We ran r2SCAN+rVV10 with HSE06 band edges on Fm-3m LiF(100) on P4mm BaTiO3(100) and found that its valence band offset Ev(film) − Ev(substrate) is -2.59 eV and its conduction band offset Ec(film) − Ec(substrate) is 5.98 eV. We ran r2SCAN+rVV10 on TeO2 on WSeTe and found that its interlayer binding energy per unit area is 16.2 meV Å⁻², its d_int is 3.34 angstrom and its interlayer dipole step is -0.0213 eV.